Formula & Space group & Theory & Remark & Energy of mixing from CsNa2BO3 and RbNa2BO3 in the Pmmn structure [meV/atom] \\
\hline
CsRbNa$_4$B$_2$O$_6$ & Pmm2, No. 25 & DFT (r2SCAN) & doubtful: it includes the strain energy of another functional's geometry & 1.533 \\